Relaxed structures from a DFT study of O at the coincidence interface of Rh(111) with N-terminated WC-type TaN(0001)

They can include metastable forms and reference structures, such as a clean host or a free molecule. Learned potentials proposed many of the starting structures, and made any amorphous part.

A periodic cell (N52ORh96Ta39), relaxed in r2SCAN with the first 42 atoms held:
188
Lattice="10.7495 0 0 -5.3747 9.3093 0 -5.3747 3.1031 22.7178" pbc="T T T"
Ta 5.364 3.093 19.242
Ta -2.479 3.802 19.221
Ta 3.282 5.258 19.212
Ta -4.564 5.951 19.209
Ta -1.654 6.655 19.212
Ta 1.223 7.398 19.221
Ta -6.622 8.13 19.209
Ta -3.706 8.823 19.209
Ta -0.821 9.541 19.242
Ta -8.687 10.27 19.242
Ta -5.771 10.991 19.212
Ta -2.888 11.704 19.221
Ta 0.41 4.532 19.253
N -2.947 5.473 20.343
N 2.905 6.968 20.343
N -4.964 7.635 20.312
N -4.101 10.463 20.343
N -0.821 3.292 20.441
N 2.099 4.085 20.441
N -5.826 4.811 20.35
N -0.047 6.218 20.441
N -2.087 8.3 20.35
N 0.832 9.041 20.45
N -6.979 9.793 20.35
N -1.27 11.221 20.45
N -9.081 11.952 20.45
Rh 0.444 7.637 22.11
Rh -7.671 12.317 22.11
Rh -2.291 12.259 22.11
Rh 1.814 5.198 22.228
Rh -6.22 5.251 22.236
Rh -3.533 5.37 22.234
Rh -0.868 5.414 22.228
Rh -7.641 7.527 22.234
Rh -2.272 7.739 22.236
Rh -9.038 9.901 22.182
Rh -6.401 9.914 22.236
Rh -3.719 10.006 22.234
Rh -0.965 10.03 22.182
Rh -10.265 12.283 22.182
Rh -5.089 12.293 22.228
Rh -4.964 7.635 22.28
Rh 5.765 6.084 1.645
Rh -3.606 8.417 1.644
Rh 4.437 8.441 1.649
Rh 0.445 1.438 1.683
Rh 5.784 1.438 1.687
Rh 8.491 1.424 1.679
Rh 3.119 1.456 1.666
Rh -0.921 3.748 1.694
Rh 7.128 3.736 1.664
Rh 1.761 3.782 1.695
Rh 4.441 3.791 1.675
Rh -2.302 6.062 1.659
Rh 0.393 6.09 1.692
Rh 3.08 6.124 1.683
Rh -0.955 8.411 1.674
Rh 1.731 8.431 1.667
Rh 1.752 0.66 3.85
Rh 4.44 0.67 3.85
Rh 5.792 2.997 3.849
Rh -3.618 5.333 3.837
Rh 4.453 5.33 3.844
Rh -2.284 7.649 3.832
Rh -4.967 7.656 3.84
Rh -0.942 0.664 3.853
Rh 7.124 0.668 3.857
Rh -2.285 2.99 3.863
Rh 0.405 2.994 3.866
Rh 3.106 2.996 3.861
Rh -0.953 5.334 3.851
Rh 1.754 5.335 3.862
Rh 0.409 7.663 3.861
Rh 3.101 7.66 3.859
Rh 1.756 2.226 6.031
Rh -2.285 4.55 6.039
Rh 0.383 4.569 6.01
Rh 3.095 4.558 6.03
Rh 5.804 4.564 6.013
Rh -3.627 6.872 6.018
Rh -0.936 6.881 6.033
Rh 1.748 6.896 6.046
Rh 4.429 6.891 6.039
Rh -4.965 9.215 6.038
Rh -2.274 9.177 6.02
Rh -0.936 2.229 6.052
Rh 4.443 2.224 6.055
Rh 7.122 2.23 6.078
Rh 0.41 9.219 6.074
Rh 3.091 9.224 6.063
Rh 3.085 1.226 8.179
Rh 0.356 1.446 8.234
Rh -0.995 3.824 8.24
Rh 1.562 3.862 8.153
Rh 4.626 3.869 8.182
Rh 3.121 6.112 8.219
Rh 5.806 6.136 8.217
Rh -2.27 6.151 8.228
Rh 0.417 6.165 8.219
Rh -3.648 8.405 8.215
Rh 4.434 8.439 8.231
Rh 5.794 1.455 8.263
Rh 8.445 1.475 8.267
Rh 7.163 3.815 8.259
Rh -0.896 8.427 8.259
Rh 1.776 8.45 8.266
O 3.096 2.983 8.922
Rh 1.771 5.301 10.329
Rh 0.257 3.047 10.418
Rh 4.479 5.276 10.435
Rh -3.567 5.419 10.434
Rh -0.872 5.492 10.426
Rh 3.138 7.581 10.444
Rh -4.969 7.665 10.378
Rh -2.276 7.763 10.412
Rh -6.388 9.979 10.421
Rh -3.743 9.999 10.437
Rh 5.844 3.04 10.484
Rh -2.297 3.113 10.527
Rh 0.487 7.693 10.512
Rh 1.73 9.978 10.486
Rh -0.982 10.075 10.515
Rh 2.903 3.01 10.839
N 7.035 2.61 12.195
N -0.81 3.267 12.23
N -0.06 6.171 12.245
N 0.827 9.028 12.196
N 4.114 1.885 12.258
N 2.109 4.031 12.341
N 4.935 4.806 12.31
N -2.945 5.464 12.314
N 2.907 6.933 12.312
N -4.965 7.626 12.348
N -2.108 8.285 12.312
N -6.978 9.765 12.3
N -4.106 10.436 12.342
Ta 5.37 3.082 13.431
Ta -2.478 3.78 13.43
Ta 0.408 4.513 13.433
Ta -1.652 6.636 13.448
Ta 1.217 7.373 13.429
Ta -6.63 8.112 13.447
Ta -0.817 9.514 13.425
Ta 2.063 10.251 13.414
Ta 2.488 2.367 13.503
Ta 3.289 5.244 13.481
Ta -4.562 5.933 13.451
Ta -3.706 8.805 13.462
Ta -5.775 10.975 13.451
N -3.724 2.602 14.906
N -0.823 3.324 14.924
N 4.957 4.751 14.938
N -2.897 5.452 14.935
N -0.008 6.182 14.927
N 2.873 6.918 14.938
N -4.966 7.623 14.944
N -2.058 8.338 14.936
N 0.817 9.056 14.905
N -7.04 9.78 14.929
N -1.227 11.204 14.931
N 2.06 4.052 14.96
N -4.124 10.493 14.954
Ta 5.375 3.088 16.337
Ta -2.483 3.8 16.33
Ta 0.409 4.523 16.343
Ta 3.299 5.243 16.343
Ta -4.552 5.948 16.332
Ta -1.656 6.663 16.332
Ta 1.231 7.39 16.33
Ta -6.624 8.109 16.33
Ta -3.717 8.818 16.335
Ta -0.826 9.535 16.336
Ta 2.061 10.252 16.329
Ta -5.788 10.97 16.335
Ta 2.484 2.378 16.354
N -0.822 3.331 17.745
N 4.954 4.758 17.734
N -2.9 5.46 17.724
N -0.009 6.19 17.745
N 2.874 6.928 17.726
N -4.965 7.628 17.718
N -2.06 8.341 17.732
N -7.036 9.786 17.73
N -4.121 10.498 17.73
N -3.722 2.608 17.754
N 2.058 4.06 17.752
N 0.818 9.064 17.753
N -1.233 11.212 17.759

A periodic cell (N52ORh96Ta39), relaxed in r2SCAN with the first 42 atoms held:
188
Lattice="10.7495 0 0 -5.3747 9.3093 0 -5.3747 3.1031 22.7178" pbc="T T T"
Ta 5.364 3.093 19.242
Ta -2.479 3.802 19.221
Ta 3.282 5.258 19.212
Ta -4.564 5.951 19.209
Ta -1.654 6.655 19.212
Ta 1.223 7.398 19.221
Ta -6.622 8.13 19.209
Ta -3.706 8.823 19.209
Ta -0.821 9.541 19.242
Ta -8.687 10.27 19.242
Ta -5.771 10.991 19.212
Ta -2.888 11.704 19.221
Ta 0.41 4.532 19.253
N -2.947 5.473 20.343
N 2.905 6.968 20.343
N -4.964 7.635 20.312
N -4.101 10.463 20.343
N -0.821 3.292 20.441
N 2.099 4.085 20.441
N -5.826 4.811 20.35
N -0.047 6.218 20.441
N -2.087 8.3 20.35
N 0.832 9.041 20.45
N -6.979 9.793 20.35
N -1.27 11.221 20.45
N -9.081 11.952 20.45
Rh 0.444 7.637 22.11
Rh -7.671 12.317 22.11
Rh -2.291 12.259 22.11
Rh 1.814 5.198 22.228
Rh -6.22 5.251 22.236
Rh -3.533 5.37 22.234
Rh -0.868 5.414 22.228
Rh -7.641 7.527 22.234
Rh -2.272 7.739 22.236
Rh -9.038 9.901 22.182
Rh -6.401 9.914 22.236
Rh -3.719 10.006 22.234
Rh -0.965 10.03 22.182
Rh -10.265 12.283 22.182
Rh -5.089 12.293 22.228
Rh -4.964 7.635 22.28
Rh 5.775 6.075 1.648
Rh -3.596 8.405 1.647
Rh 4.446 8.432 1.643
Rh 0.457 1.433 1.676
Rh 5.79 1.433 1.683
Rh 8.499 1.418 1.674
Rh 3.121 1.45 1.66
Rh -0.915 3.745 1.698
Rh 7.137 3.733 1.669
Rh 1.768 3.77 1.691
Rh 4.45 3.784 1.675
Rh -2.291 6.056 1.683
Rh 0.396 6.081 1.692
Rh 3.087 6.117 1.679
Rh -0.952 8.403 1.674
Rh 1.736 8.425 1.66
Rh -0.916 0.653 3.83
Rh 4.448 0.668 3.839
Rh 7.137 0.663 3.841
Rh 1.768 5.31 3.849
Rh 4.459 5.314 3.848
Rh -4.952 7.639 3.839
Rh -2.271 7.646 3.849
Rh 0.417 7.647 3.847
Rh 3.118 7.644 3.843
Rh 1.769 0.653 3.858
Rh -2.272 2.982 3.863
Rh 0.422 2.977 3.876
Rh 3.115 2.983 3.867
Rh 5.8 2.986 3.852
Rh -3.617 5.315 3.863
Rh -0.931 5.315 3.869
Rh -0.918 2.217 6.045
Rh -2.268 4.534 6.049
Rh 0.427 4.541 6.043
Rh 3.106 4.537 6.038
Rh 5.787 4.539 6.046
Rh -3.605 6.863 6.037
Rh -0.911 6.87 6.043
Rh 1.764 6.854 6.004
Rh 4.451 6.878 6.036
Rh -4.931 9.204 6.023
Rh -2.25 9.197 6.045
Rh 0.409 9.213 6.021
Rh 3.138 9.219 5.999
Rh 1.78 2.212 6.062
Rh 4.452 2.214 6.063
Rh 7.135 2.214 6.077
Rh 1.8 8.446 8.016
Rh 0.392 1.423 8.224
Rh 1.766 3.729 8.234
Rh 4.458 3.746 8.245
Rh -0.947 3.788 8.215
Rh 7.141 3.795 8.245
Rh -2.245 6.143 8.212
Rh 0.471 6.111 8.244
Rh 3.142 6.069 8.216
Rh 5.809 6.103 8.214
Rh -3.593 8.43 8.218
Rh 4.476 8.425 8.213
Rh 3.11 1.428 8.269
Rh 5.806 1.451 8.263
Rh 8.466 1.466 8.262
Rh -0.892 8.447 8.264
O 1.807 8.544 9.937
Rh -0.888 5.331 10.324
Rh 0.309 2.972 10.381
Rh 5.796 3.074 10.406
Rh 1.834 5.199 10.394
Rh 4.512 5.239 10.399
Rh -3.551 5.412 10.419
Rh -4.888 7.647 10.376
Rh -2.228 7.733 10.422
Rh -6.364 9.948 10.432
Rh -3.697 9.984 10.415
Rh 3.021 2.934 10.548
Rh -2.25 3.154 10.505
Rh 3.346 7.461 10.504
Rh -0.946 10.033 10.494
Rh 0.417 7.441 10.686
Rh 1.733 10.249 10.777
N 4.12 1.906 12.205
N 7.015 2.562 12.191
N -0.832 3.281 12.214
N 2.101 4.083 12.222
N 4.919 4.801 12.301
N -2.951 5.476 12.316
N -0.079 6.221 12.256
N -2.12 8.297 12.319
N 0.798 9.052 12.295
N -6.985 9.772 12.315
N -4.099 10.448 12.313
N 2.893 6.946 12.356
N -4.96 7.621 12.351
Ta 2.482 2.393 13.431
Ta 5.363 3.084 13.421
Ta -2.486 3.785 13.426
Ta 0.399 4.523 13.401
Ta -4.575 5.931 13.449
Ta -0.845 9.534 13.446
Ta -5.776 10.988 13.441
Ta 3.271 5.246 13.458
Ta -1.667 6.652 13.467
Ta 1.213 7.393 13.481
Ta -6.627 8.122 13.465
Ta -3.722 8.823 13.46
Ta 2.063 10.251 13.481
N -3.728 2.611 14.916
N -0.83 3.333 14.913
N 2.05 4.056 14.921
N 4.948 4.756 14.934
N -2.905 5.458 14.935
N -0.017 6.188 14.932
N -4.974 7.629 14.948
N -2.068 8.349 14.942
N 0.812 9.067 14.946
N -7.039 9.786 14.944
N -4.127 10.506 14.937
N -1.242 11.216 14.913
N 2.868 6.924 14.956
Ta 2.477 2.385 16.33
Ta 5.367 3.094 16.332
Ta -2.487 3.806 16.329
Ta 0.405 4.527 16.331
Ta 3.293 5.246 16.335
Ta -4.558 5.952 16.331
Ta -1.663 6.668 16.336
Ta 1.226 7.392 16.347
Ta -6.626 8.113 16.338
Ta -3.723 8.826 16.334
Ta -0.834 9.544 16.343
Ta -5.789 10.978 16.332
Ta 2.058 10.259 16.351
N -0.823 3.335 17.742
N 2.056 4.06 17.743
N 4.949 4.76 17.731
N -2.904 5.462 17.725
N -0.013 6.188 17.747
N 2.874 6.927 17.73
N -4.966 7.631 17.719
N -2.065 8.345 17.734
N -7.034 9.791 17.735
N -4.121 10.506 17.724
N -3.727 2.616 17.757
N 0.813 9.068 17.762
N -1.24 11.219 17.755

A periodic cell (N52ORh96Ta39), relaxed in r2SCAN with the first 42 atoms held:
188
Lattice="10.7495 0 0 -5.3747 9.3093 0 -5.3747 3.1031 22.7178" pbc="T T T"
Ta 5.364 3.093 19.242
Ta -2.479 3.802 19.221
Ta 3.282 5.258 19.212
Ta -4.564 5.951 19.209
Ta -1.654 6.655 19.212
Ta 1.223 7.398 19.221
Ta -6.622 8.13 19.209
Ta -3.706 8.823 19.209
Ta -0.821 9.541 19.242
Ta -8.687 10.27 19.242
Ta -5.771 10.991 19.212
Ta -2.888 11.704 19.221
Ta 0.41 4.532 19.253
N -2.947 5.473 20.343
N 2.905 6.968 20.343
N -4.964 7.635 20.312
N -4.101 10.463 20.343
N -0.821 3.292 20.441
N 2.099 4.085 20.441
N -5.826 4.811 20.35
N -0.047 6.218 20.441
N -2.087 8.3 20.35
N 0.832 9.041 20.45
N -6.979 9.793 20.35
N -1.27 11.221 20.45
N -9.081 11.952 20.45
Rh 0.444 7.637 22.11
Rh -7.671 12.317 22.11
Rh -2.291 12.259 22.11
Rh 1.814 5.198 22.228
Rh -6.22 5.251 22.236
Rh -3.533 5.37 22.234
Rh -0.868 5.414 22.228
Rh -7.641 7.527 22.234
Rh -2.272 7.739 22.236
Rh -9.038 9.901 22.182
Rh -6.401 9.914 22.236
Rh -3.719 10.006 22.234
Rh -0.965 10.03 22.182
Rh -10.265 12.283 22.182
Rh -5.089 12.293 22.228
Rh -4.964 7.635 22.28
Rh 5.772 6.072 1.649
Rh -3.601 8.4 1.649
Rh 4.442 8.428 1.65
Rh 0.448 1.421 1.678
Rh 3.122 1.44 1.663
Rh 5.787 1.426 1.684
Rh 8.494 1.412 1.675
Rh -0.922 3.741 1.693
Rh 7.133 3.728 1.669
Rh 1.766 3.774 1.675
Rh 4.449 3.781 1.675
Rh -2.295 6.052 1.683
Rh 0.391 6.079 1.693
Rh 3.086 6.116 1.679
Rh -0.954 8.397 1.678
Rh 1.732 8.421 1.667
Rh -0.929 0.646 3.844
Rh 4.44 0.658 3.848
Rh 0.424 2.974 3.85
Rh 3.097 2.981 3.844
Rh 5.788 2.979 3.848
Rh -4.959 7.631 3.846
Rh 1.758 0.641 3.856
Rh 7.128 0.649 3.854
Rh -2.276 2.976 3.857
Rh -3.624 5.309 3.861
Rh -0.941 5.308 3.87
Rh 1.761 5.3 3.852
Rh 4.455 5.308 3.85
Rh -2.28 7.638 3.855
Rh 0.411 7.637 3.856
Rh 3.106 7.632 3.852
Rh -0.903 2.215 6.013
Rh 1.77 2.204 6.035
Rh 4.42 2.217 6.03
Rh 0.415 4.527 6.03
Rh 3.099 4.529 6.032
Rh -3.62 6.847 6.045
Rh 1.751 6.833 6.014
Rh -0.932 6.855 6.046
Rh 4.439 6.865 6.041
Rh -4.95 9.182 6.041
Rh 3.103 9.192 6.04
Rh 7.126 2.206 6.051
Rh -2.284 4.521 6.055
Rh 5.779 4.525 6.057
Rh -2.262 9.178 6.058
Rh 0.413 9.187 6.058
Rh 0.431 1.42 8.223
Rh 5.615 1.527 8.178
Rh -2.091 1.568 8.17
Rh 1.755 3.715 8.235
Rh -0.933 3.818 8.229
Rh 0.441 6.049 8.227
Rh 3.141 6.026 8.225
Rh -2.265 6.119 8.234
Rh 5.793 6.083 8.232
Rh 1.783 8.194 8.184
Rh -3.614 8.406 8.232
Rh 4.462 8.401 8.229
Rh 3.059 1.417 8.258
Rh 4.426 3.752 8.259
Rh 7.126 3.789 8.273
Rh -0.916 8.417 8.265
O 1.783 9.973 8.906
Rh 0.289 2.977 10.391
Rh 1.819 5.185 10.412
Rh 4.498 5.247 10.418
Rh -3.567 5.38 10.431
Rh -0.873 5.388 10.395
Rh 3.134 7.537 10.431
Rh -4.964 7.63 10.387
Rh -2.251 7.706 10.428
Rh -6.372 9.936 10.444
Rh -3.713 9.968 10.425
Rh 3.021 2.909 10.544
Rh 5.822 2.983 10.489
Rh 0.492 7.535 10.491
Rh -0.963 9.995 10.487
Rh -2.285 3.086 10.561
Rh 1.708 9.878 10.819
N 4.126 1.911 12.202
N 7.026 2.625 12.226
N -0.833 3.272 12.217
N 2.107 4.091 12.22
N -0.052 6.232 12.22
N 4.928 4.826 12.306
N -2.955 5.482 12.317
N 2.894 6.977 12.324
N -2.097 8.312 12.309
N 0.834 9.066 12.347
N -6.994 9.77 12.321
N -4.098 10.455 12.314
N -4.968 7.633 12.352
Ta 2.488 2.402 13.429
Ta 5.361 3.101 13.423
Ta -2.479 3.801 13.435
Ta 0.405 4.53 13.393
Ta 3.276 5.261 13.445
Ta -1.653 6.655 13.443
Ta -0.836 9.547 13.447
Ta -5.771 10.99 13.442
Ta -4.567 5.949 13.456
Ta 1.216 7.388 13.464
Ta -6.625 8.126 13.467
Ta -3.71 8.826 13.454
Ta 2.071 10.274 13.49
N -3.728 2.623 14.923
N -0.823 3.335 14.916
N 2.056 4.063 14.914
N 4.951 4.762 14.933
N -2.898 5.465 14.936
N -0.013 6.19 14.921
N 2.871 6.929 14.944
N -4.966 7.635 14.947
N -2.063 8.352 14.936
N -7.034 9.792 14.945
N -4.122 10.511 14.934
N -1.24 11.223 14.912
N 0.81 9.068 14.953
Ta 2.48 2.389 16.329
Ta 5.369 3.1 16.335
Ta -2.483 3.811 16.333
Ta 0.408 4.53 16.328
Ta 3.296 5.25 16.331
Ta -4.554 5.957 16.332
Ta -1.659 6.671 16.331
Ta 1.228 7.396 16.342
Ta -6.623 8.117 16.337
Ta -3.719 8.83 16.332
Ta -0.831 9.547 16.343
Ta -5.785 10.981 16.332
Ta 2.059 10.263 16.355
N -0.82 3.338 17.742
N 2.058 4.063 17.742
N 4.95 4.764 17.731
N -2.901 5.467 17.724
N -0.011 6.191 17.744
N 2.875 6.929 17.727
N -4.964 7.634 17.718
N -2.063 8.347 17.733
N -7.032 9.793 17.736
N -4.118 10.508 17.724
N -3.725 2.619 17.758
N 0.814 9.069 17.762
N -1.24 11.222 17.755

A periodic cell (N52ORh96Ta39), relaxed in r2SCAN with the first 42 atoms held:
188
Lattice="10.7495 0 0 -5.3747 9.3093 0 -5.3747 3.1031 22.7178" pbc="T T T"
Ta 5.364 3.093 19.242
Ta -2.479 3.802 19.221
Ta 3.282 5.258 19.212
Ta -4.564 5.951 19.209
Ta -1.654 6.655 19.212
Ta 1.223 7.398 19.221
Ta -6.622 8.13 19.209
Ta -3.706 8.823 19.209
Ta -0.821 9.541 19.242
Ta -8.687 10.27 19.242
Ta -5.771 10.991 19.212
Ta -2.888 11.704 19.221
Ta 0.41 4.532 19.253
N -2.947 5.473 20.343
N 2.905 6.968 20.343
N -4.964 7.635 20.312
N -4.101 10.463 20.343
N -0.821 3.292 20.441
N 2.099 4.085 20.441
N -5.826 4.811 20.35
N -0.047 6.218 20.441
N -2.087 8.3 20.35
N 0.832 9.041 20.45
N -6.979 9.793 20.35
N -1.27 11.221 20.45
N -9.081 11.952 20.45
Rh 0.444 7.637 22.11
Rh -7.671 12.317 22.11
Rh -2.291 12.259 22.11
Rh 1.814 5.198 22.228
Rh -6.22 5.251 22.236
Rh -3.533 5.37 22.234
Rh -0.868 5.414 22.228
Rh -7.641 7.527 22.234
Rh -2.272 7.739 22.236
Rh -9.038 9.901 22.182
Rh -6.401 9.914 22.236
Rh -3.719 10.006 22.234
Rh -0.965 10.03 22.182
Rh -10.265 12.283 22.182
Rh -5.089 12.293 22.228
Rh -4.964 7.635 22.28
Rh 7.135 3.712 1.643
Rh 5.775 6.06 1.647
Rh -3.595 8.389 1.648
Rh 0.453 1.411 1.682
Rh 3.124 1.43 1.664
Rh 5.79 1.413 1.683
Rh 8.5 1.397 1.672
Rh -0.914 3.729 1.692
Rh 1.765 3.761 1.697
Rh 4.447 3.769 1.675
Rh -2.287 6.041 1.68
Rh 0.399 6.067 1.698
Rh 3.087 6.102 1.684
Rh -0.949 8.387 1.68
Rh 1.736 8.407 1.669
Rh 4.447 8.414 1.651
Rh -0.93 0.623 3.845
Rh 4.458 0.638 3.847
Rh -2.28 2.956 3.843
Rh 5.808 2.96 3.836
Rh -3.614 5.275 3.839
Rh 4.458 5.287 3.85
Rh -4.952 7.606 3.839
Rh -2.267 7.613 3.848
Rh 1.768 0.625 3.86
Rh 7.136 0.625 3.854
Rh 0.422 2.953 3.864
Rh 3.118 2.959 3.857
Rh -0.925 5.288 3.871
Rh 1.771 5.294 3.874
Rh 0.424 7.62 3.867
Rh 3.112 7.615 3.861
Rh -0.944 2.188 6.004
Rh 1.779 2.175 6.047
Rh 4.485 2.185 6.029
Rh -2.266 4.487 6.036
Rh 0.426 4.5 6.046
Rh 3.107 4.5 6.05
Rh 5.795 4.489 6.029
Rh -3.607 6.788 6.006
Rh 4.45 6.833 6.039
Rh -4.944 9.155 6.027
Rh -2.247 9.153 6.04
Rh 7.141 2.173 6.056
Rh -0.912 6.83 6.052
Rh 1.766 6.837 6.063
Rh 0.428 9.156 6.076
Rh 3.114 9.164 6.058
Rh -3.592 8.133 8.143
Rh 5.838 1.396 8.246
Rh 0.216 1.487 8.165
Rh 3.302 1.481 8.186
Rh 1.774 3.69 8.244
Rh -0.953 3.755 8.233
Rh -2.214 6.031 8.226
Rh 3.138 6.012 8.235
Rh 5.791 5.998 8.214
Rh 0.479 6.053 8.247
Rh 4.441 8.353 8.224
Rh 8.43 1.408 8.264
Rh 4.494 3.716 8.25
Rh 7.148 3.731 8.263
Rh -0.869 8.373 8.272
Rh 1.79 8.367 8.272
O -3.614 9.891 8.857
Rh 0.324 2.921 10.383
Rh 1.854 5.131 10.419
Rh 4.524 5.209 10.408
Rh -3.542 5.336 10.409
Rh -0.831 5.343 10.39
Rh 3.145 7.506 10.421
Rh -4.969 7.564 10.385
Rh -2.215 7.626 10.445
Rh -6.396 9.891 10.414
Rh 5.859 2.945 10.49
Rh -0.92 9.943 10.46
Rh 1.741 9.882 10.485
Rh 3.069 2.843 10.57
Rh -2.253 3.044 10.566
Rh 0.519 7.538 10.56
Rh -3.729 9.873 10.774
N 4.104 1.943 12.211
N 7.028 2.643 12.207
N -0.842 3.285 12.235
N 2.089 4.106 12.243
N -0.059 6.241 12.214
N 0.816 9.066 12.197
N 4.918 4.844 12.311
N -2.974 5.489 12.31
N 2.907 6.982 12.318
N -2.104 8.349 12.292
N -6.97 9.798 12.317
N -4.984 7.647 12.354
N -4.158 10.51 12.475
Ta 5.357 3.117 13.415
Ta -2.492 3.818 13.435
Ta 0.389 4.549 13.403
Ta 3.267 5.276 13.448
Ta -1.671 6.676 13.43
Ta 1.209 7.416 13.431
Ta -0.834 9.565 13.419
Ta 2.053 10.282 13.415
Ta 2.485 2.429 13.478
Ta -4.569 5.968 13.459
Ta -6.634 8.152 13.459
Ta -3.714 8.836 13.484
Ta -5.811 11.021 13.507
N -3.733 2.627 14.909
N -0.836 3.362 14.934
N 2.05 4.081 14.928
N 4.945 4.774 14.932
N -2.908 5.484 14.934
N -0.022 6.21 14.911
N 2.862 6.943 14.936
N -4.968 7.652 14.949
N -2.067 8.365 14.93
N 0.808 9.084 14.904
N -7.05 9.805 14.944
N -1.241 11.235 14.916
N -4.129 10.534 14.988
Ta 2.479 2.4 16.348
Ta 5.367 3.108 16.332
Ta -2.491 3.822 16.332
Ta 0.403 4.546 16.333
Ta 3.291 5.263 16.332
Ta -4.56 5.968 16.332
Ta -1.663 6.684 16.327
Ta 1.223 7.409 16.328
Ta -6.631 8.128 16.335
Ta -3.722 8.842 16.346
Ta -0.832 9.556 16.332
Ta 2.053 10.272 16.332
Ta -5.793 10.993 16.351
N -0.825 3.349 17.747
N 2.055 4.073 17.746
N 4.947 4.77 17.731
N -2.904 5.474 17.724
N -0.013 6.202 17.742
N 2.869 6.938 17.724
N -4.969 7.64 17.72
N -2.061 8.354 17.732
N -7.042 9.797 17.735
N -4.121 10.514 17.735
N -3.728 2.621 17.753
N 0.813 9.076 17.753
N -1.237 11.225 17.756
